Calculated properties

Al in Fm3̄m, Ag impurity on the (111) surface, unreconstructed, with the B step (close-packed, with a triangular microfacet), on the vicinal (332) surface with terraces 13.1 Å wide, one Ag per 8.5 Å of step, with Ag in place of a step-edge Al atom by GGA-PBEsol -> vertical distance above the unrelaxed step edge -0.18 Å, lateral offset from the unrelaxed step edge toward the lower terrace -0.32 Å, d_min(Ag-Al) 2.65 Å
Cu in Fm3̄m, Co impurity on the (111) surface, unreconstructed, with the A step (close-packed, with a square microfacet), on the vicinal (557) surface with terraces 12.4 Å wide, one Co per 7.6 Å of step, with Co attached to the step as an adatom by GGA-PBEsol -> vertical distance above the unrelaxed step edge -0.21 Å, lateral offset from the unrelaxed step edge toward the lower terrace 2.01 Å, d_min(Co-Cu) 2.34 Å
W in Im-3m, solute Al on the (110) surface, unreconstructed, with the step along [1-11], on the vicinal (5 4 -1) surface with terraces 11.6 Å wide, one Al per 8.2 Å of step, with Al attached to the step as an adatom by GGA-PBEsol -> vertical distance above the unrelaxed step edge -0.18 Å, lateral offset from the unrelaxed step edge toward the lower terrace 2.45 Å, d_min(Al-W) 2.61 Å